crystal	space group	system	functional	remark	result
Y5Sc4In4	I4/m	(101) surface, 4.4 Å film	LDA	-	DOS within ~0.2 eV of E<sub>F</sub> 1.114 states/eV per atom
Ba-Zn-In compound Ba<sub>4</sub>Zn<sub>2</sub>In	R-3m	(0001) face, film thickness 9.3 Å	r2SCAN	-	DOS within ~0.2 eV of E<sub>F</sub> 0.858 states/eV per atom
Ba-Cu-Zn compound BaCuZn<sub>2</sub>	R-3m	(11-20) face, film thickness 4.3 Å	WC	-	DOS within ~0.2 eV of E<sub>F</sub> 0.684 states/eV per atom
cesium tin antimonide (CsSnSb)	C2/m	-	HSE06	-	DOS within ~0.2 eV of E<sub>F</sub> 0.067 states/eV per atom
silver antimonide (AgSb<sub>3</sub>)	R-3m	(10-10) face, film thickness 12.1 Å	r2SCAN+D3(BJ)	-	DOS within ~0.2 eV of E<sub>F</sub> 0.316 states/eV per atom
CaSc4Ni5	P4/mmm	(110) surface, 4.5 Å film	HSE06	-	DOS within ~0.2 eV of E<sub>F</sub> 0.546 states/eV per atom
Nb-Au-Ag compound NbAu<sub>4</sub>Ag	P4/mmm	(110) face, film thickness 8.1 Å	MS-PBEl	-	DOS within ~0.2 eV of E<sub>F</sub> 0.606 states/eV per atom
LaRu<sub>2</sub>Si<sub>2</sub>N(100) surface	I4/mmm	film thickness 10.2 Å	PBEsol	-	DOS within ~0.2 eV of E<sub>F</sub> 0.443 states/eV per atom
PtNi4	I4/m	-	LDA	-	DOS within ~0.2 eV of E<sub>F</sub> 1.619 states/eV per atom; spin polarisation in the vicinity of the Fermi level -69.19 %; maximum local spin moment 0.611 μB
Mg-Pd-Ga-Al compound Mg<sub>4</sub>Pd<sub>2</sub>GaAl	P-6m2	-	r2SCAN	-	DOS within ~0.2 eV of E<sub>F</sub> 0.303 states/eV per atom
AuGa	P63/mmc	(11-20) surface, 9.6 Å film	HSE06	-	DOS within ~0.2 eV of E<sub>F</sub> 0.334 states/eV per atom
Ir-Rh compound Ir<sub>4</sub>Rh	I4/m	(110) face, film thickness 8.5 Å	optB88-vdW	-	DOS within ~0.2 eV of E<sub>F</sub> 1.379 states/eV per atom
Lu-Au-In compound LuAuIn	P-62m	-	PBEsol	-	DOS within ~0.2 eV of E<sub>F</sub> 0.280 states/eV per atom
Ti6RhCu	I4/mmm	(100) surface, 4.3 Å film	HSE06	-	DOS within ~0.2 eV of E<sub>F</sub> 0.800 states/eV per atom
gold bismuth antimonide (Au<sub>3</sub>Bi<sub>5</sub>Sb)	P31m	(10-10) face, film thickness 5.9 Å	HSE06	-	DOS within ~0.2 eV of E<sub>F</sub> 0.377 states/eV per atom
tantalum nickel phosphide (TaNi<sub>2</sub>P<sub>2</sub>)	-	(11-20) surface slab, ≈15-Å-thick layer with the outermost Ni substituted by Co, indices in the ordered crystal's lattice basis	vdW-DF-C09	-	DOS within ~0.2 eV of E<sub>F</sub> 0.739 states/eV per atom; spin polarisation in the vicinity of the Fermi level -9.98 %; maximum local spin moment 0.313 μB
KOsOBr<sub>4</sub>	C2/m	atomically thin sheet, 1-layer	vdW-DF-cx	doubtful	DOS within ~0.2 eV of E<sub>F</sub> 1.143 states/eV per atom; maximum local spin moment 0.000 μB
Fe-Co-Ga compound FeCo<sub>4</sub>Ga<sub>5</sub>	P4/mmm	(110) face, film thickness 8.0 Å	PBEsol	-	DOS within ~0.2 eV of E<sub>F</sub> 0.693 states/eV per atom; spin polarisation in the vicinity of the Fermi level -12.19 %; maximum local spin moment 2.313 μB
chromium ruthenium silicide (CrRu<sub>5</sub>Si<sub>4</sub>)	P4/mmm	-	r2SCAN	not the ground state	DOS within ~0.2 eV of E<sub>F</sub> 0.269 states/eV per atom; maximum local spin moment 2.710 μB
Hf-Pd-Zn compound HfPd<sub>4</sub>Zn<sub>5</sub>	P4/mmm	(101) face, film thickness 9.1 Å	r2SCAN+SOC	-	DOS within ~0.2 eV of E<sub>F</sub> 0.487 states/eV per atom
Nb-W-Pt compound Nb<sub>6</sub>WPt	I4/mmm	-	r2SCAN+SOC	-	DOS within ~0.2 eV of E<sub>F</sub> 0.723 states/eV per atom
zirconium niobium carbide (ZrNb<sub>3</sub>C<sub>3</sub>)	R3m	(11-20) face, film thickness 4.7 Å	PBEsol	-	DOS within ~0.2 eV of E<sub>F</sub> 0.671 states/eV per atom
lanthanum gallium germanide (La<sub>3</sub>Ga<sub>2</sub>Ge<sub>4</sub>)	-	(001) surface slab, ≈8-Å-thick layer with the outermost Ga substituted by Zn, indices in the ordered crystal's lattice basis	HISS+SOC	-	DOS within ~0.2 eV of E<sub>F</sub> 0.276 states/eV per atom
cobalt gallium germanide (CoGaGe)	F-43m	(110) face, film thickness 5.9 Å	HSE06	doubtful	DOS within ~0.2 eV of E<sub>F</sub> 0.417 states/eV per atom
Mg-Rh-Zn compound Mg<sub>3</sub>Rh<sub>2</sub>Zn<sub>4</sub>	C2/m	(100) face, film thickness 16.6 Å	r2SCAN	-	DOS within ~0.2 eV of E<sub>F</sub> 0.322 states/eV per atom
Au-Al compound AuAl	P6<sub>3</sub>/mcm	(0001) face, film thickness 4.8 Å	vdW-DF2	doubtful	DOS within ~0.2 eV of E<sub>F</sub> 0.385 states/eV per atom
Ta3Ga2N	P4132	(001) surface, 5.2 Å film	r2SCAN+rVV10	-	DOS within ~0.2 eV of E<sub>F</sub> 0.588 states/eV per atom
Sr-Au-Bi compound SrAuBi<sub>2</sub>	P4/nmm	(100) face, film thickness 9.5 Å	vdW-DF3-opt1	-	DOS within ~0.2 eV of E<sub>F</sub> 0.472 states/eV per atom
Co-Pt-Al compound CoPt<sub>2</sub>Al<sub>4</sub>	R-3m	(0001) face, film thickness 13.5 Å	r2SCAN	-	DOS within ~0.2 eV of E<sub>F</sub> 0.147 states/eV per atom
Co2Pt3	I4/mmm	(110) surface, 7.6 Å film	PBEsol	-	DOS within ~0.2 eV of E<sub>F</sub> 1.319 states/eV per atom; spin polarisation in the vicinity of the Fermi level -51.66 %; maximum local spin moment 2.035 μB
hcp Ba(10-10) surface	P6<sub>3</sub>/mmc	film thickness 15.0 Å	r2SCAN	-	DOS within ~0.2 eV of E<sub>F</sub> 1.793 states/eV per atom
AgAl3	P4/nmm	(100) surface, 7.2 Å film	LDA	doubtful	DOS within ~0.2 eV of E<sub>F</sub> 0.471 states/eV per atom